First-principles data

Task: estimate the DFT (r2SCAN) result for PdPt3SiGe3 (Pm) (-0.5% biaxial strain in the (001) plane).
Answer: cell volume per atom 16.0 Å3/atom

Q: What does DFT-PBE give for Nb₃Mo₃PtAl (R3, no. 146) (uniaxially strained by +1% along [0001])?
A: The cell volume per atom is 16.5 Å3/atom.

Q: What does TPSS give for Ba₂CdHgSe₄ (Pmn2₁, no. 31) (remark: doubtful: it includes the strain energy of another functional's geometry)?
A: The formation energy is -1.27 eV/atom.

Q: What does DFT (LDA) give for InGa₃N₃As (Cm, no. 8)?
A: The cell volume per atom is 14.6 Å3/atom.

Task: estimate the DFT-PBE result for Cs2TiWCl6 (P-3m1).
Answer: cell volume per atom 28.2 Å3/atom

Task: estimate the DFT-PBE result for antifluorite dirubidium selenide (Fm3̄m, no. 225) (biaxially strained by +1.6% in the (110) plane).
Answer: strain energy E_s 1.567 meV per atom and average in-plane stress (σ_xx + σ_yy)/2 (tensile > 0) 0.363 GPa

Task: estimate the DFT-PBEsol result for D022 niobium trialuminide (biaxially strained by +2.25% in the (001) plane).
Answer: perpendicular strain ε_⊥ along the (001) normal -0.817 %

Task: estimate the PBE+D4 result for NaMgSb (P4/nmm) (-3.6% biaxial strain in the (001) plane).
Answer: strain energy E_s 15.95 meV per atom and average in-plane stress (σ_xx + σ_yy)/2 (tensile > 0) -2.771 GPa

Task: estimate the mBJ result for Mg₂HfTiO₆ (I4mm, no. 107) (remark: doubtful).
Answer: electron band mass 1.73 m_0

Experimentally, SiO2 (α-quartz, P3121) has a band gap of 8.9 eV.
Q: What does DFT-PBE give for high cristobalite (silicon dioxide)?
A: The calculated band gap is 5.37 eV.

Q: What does DFT (r2SCAN) give for CoNi4Si10 (R-3m) (-1.5% uniaxial strain along [0001])?
A: The calculated band gap is 0.00 eV.

Q: What does PET-MAD-S 1.6 (machine-learned potential) give for ordered Si₀.₁₂₅Ge₀.₈₇₅ (Pmm2, no. 25)?
A: The formation energy is 0.02 eV/atom.